compound & system & method & remark & thermochemical threshold energy at 0 K [eV] \\
\hline
F⁺ + CH3CCH2 + 2e⁻ channel in electron ionization of gaseous CH3CF=CH2 & parent molecule: 2-fluoropropene & ωB97M-V//ωB97X-D3(BJ) & - & 22.81 \\
dissociative ionization of gaseous Ir(SiH3)(CO)4 by electron impact to give Ir(CO)4 + SiH3⁺ + 2 e⁻ & - & r2SCAN-D4//ωB97X-D3(BJ) & not checked against measurements & 11.06 \\
gas-phase electron–RhClBr2 collision process yielding the RhBr2⁺ fragment ion, a neutral Cl atom and 2 free electrons & - & B2GP-PLYP-D3(BJ)//ωB97X-D3(BJ) & not checked against measurements; a ground state's spin is unsure; spin-contaminated & 12.00 \\
gas-phase dissociative electron attachment e⁻ + InMeF(dmp) → InF(dmp) + CH3⁻ & dmp: 3-dimethylaminopropyl & PBE0-D3(BJ)//ωB97X-D3(BJ) & not checked against measurements & 2.73 \\
gas-phase dissociative electron attachment e⁻ + In(CH2Ph)Cl2 → In(CH2Ph)Cl + Cl⁻ & - & ωB97M-V//ωB97X-D3(BJ) & not checked against measurements & 0.24 \\
dissociative ionization of gaseous MoOCl2 into MoCl2 + O⁺ + 2 e⁻ by electron impact & - & r2SCAN-D4//ωB97X-D3(BJ) & not checked against measurements & 20.46 \\
the gas-phase dissociative ionization e⁻ + GeH3(SMe) → GeH3 + SMe⁺ + 2 e⁻ & - & r2SCAN-D4//ωB97X-D3(BJ) & not checked against measurements & 12.09 \\
gas-phase dissociative ionization e⁻ + TiCl3(SMe) → TiCl2(SMe)⁺ (rearranged) + Cl + 2 e⁻ & - & B2GP-PLYP-D3(BJ)//ωB97X-D3(BJ) & not checked against measurements & 12.12 \\
gas-phase dissociative ionization e⁻ + GaMe(NMe2)2 → Ga(NMe2)2 + CH3⁺ + 2 e⁻ & - & r2SCAN-D4//ωB97X-D3(BJ) & not checked against measurements & 13.13 \\
gas-phase dissociative ionization e⁻ + ZnHEt → ZnH⁺ + C2H5 + 2 e⁻ & - & CCSD(T)//ωB97X-D3(BJ) & not checked against measurements & 10.82 \\
gas-phase dissociative ionization e⁻ + YCl3(SMe2) → YCl3⁺ + Me2S + 2 e⁻ & - & B2GP-PLYP-D3(BJ)//ωB97X-D3(BJ) & not checked against measurements & 12.00 \\
gas-phase dissociative ionization e⁻ + ZnEt(NCO) → Zn(NCO)⁺ + C2H5 + 2 e⁻ & - & ωB97M-V//ωB97X-D3(BJ) & not checked against measurements & 11.95 \\
reaction Cu(OH)2(g) + e⁻ → Cu(OH)⁻(g) + OH(g) & - & PBE0-D3(BJ)//ωB97X-D3(BJ) & not checked against measurements; the double hybrid and the other functionals disagree & 2.05 \\
dissociative ionization of gaseous S(O)H into SO + H⁺ + 2 e⁻ by electron impact & - & ωB97M-V//ωB97X-D3(BJ) & not checked against measurements & 15.96 \\
gas-phase electron–CH4 collision process yielding the CH3⁺ fragment ion, a neutral H atom and 2 free electrons & - & r2SCAN-D4//ωB97X-D3(BJ) & - & 14.40 \\
the gas-phase ion-pair formation e⁻ + Si(iBu)Cl3 → SiCl3⁻ + iBu⁺ (rearranged) + e⁻ & - & r2SCAN-D4//ωB97X-D3(BJ) & not checked against measurements & 7.31 \\
gas-phase dissociative electron attachment e⁻ + TiCpBr → TiCp + Br⁻ & - & PBE0-D3(BJ)//ωB97X-D3(BJ) & not checked against measurements; a ground state's spin is unsure & 1.58 \\
gas-phase dissociative ionization e⁻ + SnH(NMe2) → SnH + NMe2⁺ + 2 e⁻ & - & r2SCAN-D4//ωB97X-D3(BJ) & not checked against measurements; a ground state's spin is unsure; the ion is taken intact, though it has a lower isomer & 11.16 \\
dissociative electron attachment to gas-phase RuHF3 yielding F⁻ and RuHF2 & - & PBE0-D3(BJ)//ωB97X-D3(BJ) & not checked against measurements; a ground state's spin is unsure & -0.19 \\
the gas-phase dissociative ionization e⁻ + MoCp2Me → MoCp2⁺ + CH3 + 2 e⁻ & - & r2SCAN-D4//ωB97X-D3(BJ) & not checked against measurements & 7.51 \\
dissociative electron attachment to gas-phase SnF2Br yielding F⁻ and SnFBr & - & CCSD(T)//ωB97X-D3(BJ) & not checked against measurements & -0.53 \\
the gas-phase dissociative ionization e⁻ + MoBr2(CO)2 → MoBr(CO)2 + Br⁺ + 2 e⁻ & - & B2GP-PLYP-D3(BJ)//ωB97X-D3(BJ) & not checked against measurements; a ground state's spin is unsure & 15.24 \\
the gas-phase dissociative ionization e⁻ + Hf(NHMe)4 → Hf(NHMe)3 + NHMe⁺ (rearranged) + 2 e⁻ & - & ωB97M-V//ωB97X-D3(BJ) & not checked against measurements & 10.26 \\
dissociative ionization of gaseous WOI2 into WOI + I⁺ + 2 e⁻ by electron impact & - & ωB97M-V//ωB97X-D3(BJ) & not checked against measurements; includes a large, rough spin-orbit shift & 13.60 \\